| Compound | Case | Method | Remark | Result |
|---|---|---|---|---|
| 2-atom nickel cluster on the (0001) surface of titanium | most stable configuration found, no reaction with the surface | RPBE | the same calculation in r2SCAN+rVV10 missed its lab check; the slab's magnetism may be an artefact | binding energy per atom relative to isolated adatoms (positive = bound) 0.07 eV; energy required to detach a single atom from the cluster onto the bare surface as an isolated adatom 0.13 eV; energy per atom relative to the bulk metal -0.32 eV; E_bind per atom, free-atom reference (positive = stable) 4.45 eV |
| iridium cluster (n = 2) on a monolayer MoSe2 support | most stable configuration found, no reaction with the surface | DFT-PBEsol | the same calculation in r2SCAN+rVV10 missed its lab check; rests on an intact structure that is metastable against reacting with the surface; the flat form isn't level | binding energy per atom relative to isolated adatoms (positive = bound) 0.29 eV; energy required to detach a single atom from the cluster onto the bare surface as an isolated adatom 0.59 eV; energy per atom relative to the bulk metal 4.33 eV; E_bind per atom, free-atom reference (positive = stable) 4.05 eV |
| cluster of 3 Ir atoms on a single layer of 1T-HfS2 | putative ground state, reactive adsorption included | r2SCAN+rVV10 | this method missed its lab check; it reacts with the surface, and a lower structure may well be missing | binding energy per atom relative to isolated adatoms (positive = bound) 1.26 eV; energy per atom relative to the bulk metal 1.46 eV; E_bind per atom, free-atom reference (positive = stable) 6.12 eV |
| Sb_2 on graphene | most stable configuration found, no reaction with the surface | r2SCAN+rVV10 | this method missed its lab check | binding energy per atom relative to isolated adatoms (positive = bound) 1.41 eV; energy required to detach a single atom from the cluster onto the bare surface as an isolated adatom 2.82 eV; E_bind per atom, free-atom reference (positive = stable) 1.58 eV |